DFT results

ωB97M-V/SMD//B3LYP-D4 run on third transition state in the aqueous cleavage of the Si-O bond of Si(CH3)(OH)2-OSiH3 (a cluster model of a low-k organosilicate) by H2F3⁻, 3 further explicit waters, etchant at 1 mol/L, associative path; at this point: Si-O breaks and 2 H transfers finished: Si(central)–O(leaving) Wiberg index = 0.34, charge of the central Si in Knizia's intrinsic atomic orbital scheme = 1.82 e, IAO atomic charge on the departing O atom = -0.91 e
ωB97M-V/SMD//B3LYP-D4 run on second transition state (TS2) on the pathway in which OH⁻ attacks Si(OH)₃-OSiF₃ (a cluster representing SiO₂) in water and breaks its Si–O bond, 3 further explicit waters, etchant at 1 mol/L, associative path; at this point: Si-O breaks finished: Si(central)–O(leaving) Wiberg index = 0.22, charge of the central Si in Knizia's intrinsic atomic orbital scheme = 1.90 e, IAO atomic charge on the departing O atom = -1.06 e